Calculated properties

Calculations on gaseous S2Cl2 (name: disulfur dichloride) with ωB97M-V//ωB97X-D3(BJ) yield a vertical ionization energy of 9.96 eV, an adiabatic ionization energy of 9.35 eV and an adiabatic electron affinity of 1.98 eV.
With PBE0-D3(BJ), we obtain for the gas-phase reaction Ru(iPr-amd)2 → Ru(iPr-amd) + iPr-amd (iPr-amd: N,N'-diisopropylacetamidinato) a shortest Ru-N distance to the leaving ligand in the reactant of 2.071 Å, a longest Ru-N distance to the leaving ligand in the reactant of 2.082 Å, a total Wiberg-Mayer bond order to the leaving ligand of 0.98, a Bader charge on the leaving ligand in the reactant of -0.49 e and an electronic dissociation energy to unrelaxed fragments of 477 kJ/mol.
Calculations on the dissociation of adsorbed HCOOH into adsorbed CHOH and O on CO-precovered Rh(111) (6.0 CO per nm²) (1.01 nm² cell) with optB88-vdW//rev-vdW-DF2 (remark: not checked against measurements) yield a reaction energy (each species adsorbed separately) of 0.63 eV.
With LAK on r2SCAN geometries, we obtain for an O atom (bonded to 1 In, 1 Ga and 2 Zn; 2.97 Å from the defect) at an O vacancy holding one H (charge +1; as H on metal; the missing O was bonded to 1 Ga and 2 Zn; nearest metals Ga at 1.9 Å, Zn at 2.0 Å, Zn at 2.8 Å, Zn at 3.0 Å and Zn at 3.3 Å) in amorphous In-Ga-Zn oxide (In:Ga:Zn = 2:1:1) (remark: such values missed their lab check; a learned potential made the glass; the sign means little, as η is near 1) a quadrupole coupling C_Q of ¹⁷O of -2.44 MHz.
Calculations on scission of surface-bound SiCl<sub>2</sub>(CH<sub>3</sub>)<sub>2</sub> into surface-bound SiCl<sub>2</sub>CH<sub>3</sub> and CH<sub>3</sub> on Ru(0001) with optB88-vdW//rev-vdW-DF2 (remark: not checked against measurements) yield a reaction energy (each species adsorbed separately) of -1.17 eV.
Calculations on the etch step (*O)3Si(OCH3) + HF(g) → (*O)2SiF(OCH3) + *OH (HF breaking the Si-O back bond) on α-cristobalite SiO<sub>2</sub>(101) at a single-silanol coverage of 4.9 groups/nm² (1.63 nm² cell) with transition-state theory on RPBE//r2SCAN+rVV10 (remark: r2SCAN+rVV10 missed its lab check on barriers) yield a log10 of the rate of crossing the barrier in s⁻¹ (from the gas at 1 Torr, per free site, 250 °C) of -9.5, a log10 of the rate of crossing the barrier in s⁻¹ (from the gas at 1 Torr, per free site, 600 °C) of -4.7, a log10 of the rate constant of crossing the barrier in s⁻¹ (from the adsorbed state, 25 °C) of -14.5, a log10 of the rate constant of crossing the barrier in s⁻¹ (from the adsorbed state, 250 °C) of -2.9 and a log10 of the rate constant of crossing the barrier in s⁻¹ (from the adsorbed state, 600 °C) of 3.3.
Calculations on an O atom (bonded to 2 In and 2 Zn; 3.41 Å from the defect) at an O vacancy (charge 0; the missing O was bonded to 1 In and 3 Zn; nearest metals In at 1.5 Å, Zn at 1.8 Å, Zn at 1.9 Å, Zn at 2.6 Å and Zn at 3.0 Å) in amorphous In-Ga-Zn oxide (In:Ga:Zn = 5:1:6) with r²SCAN (remark: such values missed their lab check; a learned potential made the glass) yield a quadrupole coupling C_Q of ¹⁷O of 0.82 MHz and a field-gradient asymmetry η of 0.62.
Calculations on a surface Ir atom (bonded to 9 Ir, and to Cl of the adsorbate; level with the adsorbate-free surface's top heavy atom; one of 4 alike) beside reacted InCl3 (split into Cl2In (on Ir) and Cl (on Ir)) on uncovered (111) face of iridium (coverage 0.98 per nm²) with r2SCAN+rVV10 (remark: other products may be lower) yield a shortest bond length Ir-Ir of 2.63 Å, a longest bond length Ir-Ir of 2.80 Å and a bond length Ir-Cl (to the adsorbate) of 2.50 Å.
With PBEsol, we obtain for a pseudomorphically strained Au thin film on an adsorbate-free TiN(100) substrate (remark: the same calculation in r2SCAN+rVV10 missed its lab check on wetting) an energy per atom to add monolayer 1 from the unstrained bulk metal (negative if it wets) of 0.59 eV, a change in surface energy from the first monolayer, against the bulk metal of 1.05 J/m² and a binding energy per atom of the first monolayer against free atoms (positive if bound) of 3.15 eV.
With r2SCAN + spin-orbit coupling, we obtain for SrNi<sub>3</sub>Ge<sub>2</sub> in P6<sub>3</sub>/mmc (remark: not checked against measurements) a ballistic conductance per area (across the (0001) plane) of 0.133 ×10¹⁵ S/m², a ballistic conductance per area (across the (10-10) plane) of 0.716 ×10¹⁵ S/m², a ballistic conductance per area (across the (11-20) plane) of 0.695 ×10¹⁵ S/m², a ballistic conductance per area (across the (10-11) plane) of 0.696 ×10¹⁵ S/m² and a ballistic conductance per area (mean over all planes) of 0.565 ×10¹⁵ S/m².
With HSE06-D3(BJ)//r2SCAN+rVV10, we obtain for the reaction H* + H* → H2(g) (recombinative desorption; both atoms leave one Ge atom) with both atoms from the first of two neighbouring top atoms that aren't dimerised (GeH-H and GeH-H) on H-covered Si(001)-2×1 (2.36 nm² cell) (remark: not checked against measurements) a reaction energy (to the separated products) of 0.98 eV and a reaction energy (to the adsorbed products, before desorption) of 1.10 eV.
With HSE06, we obtain for the vacancy–Na complex (Va<sub>O</sub>–Na<sub>Zn</sub>) in zincite (zinc oxide) (in its lowest form at each charge) (remark: not checked against measurements) a transition level above the valence band top at a hydrostatic volume change of -1.5% (+1/-1) of 2.147 eV, a transition level above the valence band top at a hydrostatic volume change of +1.5% (+1/-1) of 2.372 eV, a transition level above the valence band top at -2% biaxial strain in the (001) plane (+1/-1) of 2.088 eV, a transition level above the valence band top at +2% biaxial strain in the (001) plane (+1/-1) of 2.455 eV, a transition level above the valence band top at -1% strain under uniaxial stress along [100] in the most favourable orientation (+1/-1) of 2.211 eV and a transition level above the valence band top at +1% strain under uniaxial stress along [100] in the most favourable orientation (+1/-1) of 2.271 eV.